crystal & symmetry & system & method & remark & substitution energy E$_{sub}$ [eV] \\
\hline
SnGe$_{11}$ & P1 & point defect Sb$_{\mathrm{Ge}}$ (site 9 of 11), 1 out of 33 & optPBE-vdW & doubtful: it includes the strain energy of another functional's geometry & 0.58 \\
FeAlGe & I4mm & Sn substituting for Ge, 1 in 9 & PET-OMat-S (machine-learned potential) & - & 0.95 \\
MnFe$_{3}$Co$_{3}$Pt & P4mm & point defect Ag$_{\mathrm{Mn}}$, 1 out of 4 & PET-OMat-S (machine-learned potential) & not the ground state & 1.03 \\
nevskite (bismuth monoselenide) & - & vanadium-on-Bi substitution (site 1 of 3), 1 out of 18 & r2SCAN+rVV10 & doubtful: it includes the strain energy of another functional's geometry & -0.74 \\
H$_{2}$InAsO$_{5}$ & P$\bar{1}$ & point defect Cd$_{\mathrm{In}}$, 1 out of 4 & PBEsol & - & 3.12 \\
Pb$_{4}$Sn$_{3}$S$_{5}$Se$_{2}$ & Cm & point defect Ge$_{\mathrm{Sn}}$ (site 1 of 3), 1 out of 9 & PET-OMat-S (machine-learned potential) & - & 0.53 \\
Cu3Au-type Pd$_{3}$Sn & - & point defect Ni$_{\mathrm{Pd}}$, 1 out of 24 & PBEsol & - & 0.61 \\
AgCu$_{2}$PS$_{4}$ & Pmn2$_{1}$ & point defect Ca$_{\mathrm{Ag}}$, 1 out of 4 & MACE-MPA-0 (machine-learned potential) & - & -2.98 \\
BaPd$_{5}$ & P6/mmm & point defect Ag$_{\mathrm{Pd}}$ (6-fold site), 1 out of 30 & r2SCAN+SOC & doubtful: it includes the strain energy of another functional's geometry & 0.03 \\
La$_{2}$Ir$_{4}$InGa$_{3}$ & P$\bar{4}$m2 & point defect Tl$_{\mathrm{In}}$, 1 out of 4 & r²SCAN & - & 1.04 \\
Ta$_{3}$Nb$_{5}$C$_{4}$N$_{4}$ & Cm & point defect P$_{\mathrm{N}}$ (site 4 of 4), 1 out of 12 & PBEsol & - & 2.87 \\
Cd$_{5}$HgS$_{6}$ & P2 & point defect N$_{\mathrm{S}}$ (next to 4 Cd), 1 out of 12 & HSE06 & doubtful: it includes the strain energy of another functional's geometry & 4.72 \\
ScRhGaAl$_{4}$ & P4/mmm & point defect In$_{\mathrm{Al}}$, 1 out of 16 & rev-vdW-DF2 & doubtful: it includes the strain energy of another functional's geometry & 0.77 \\
GaBNP & - & point defect Zn$_{\mathrm{Ga}}$ in a sheet, 1 out of 8 & r²SCAN & - & 1.30 \\
MoNi$_{5}$ & Cmmm & point defect Pd$_{\mathrm{Ni}}$ (site 3 of 3), 1 out of 30 & PET-OMat-S (machine-learned potential) & - & 0.13 \\
Sc$_{3}$RhAl$_{3}$Si$_{2}$ & P$\bar{6}$2m & point defect Sn$_{\mathrm{Al}}$, 1 out of 9 & r²SCAN & - & 1.11 \\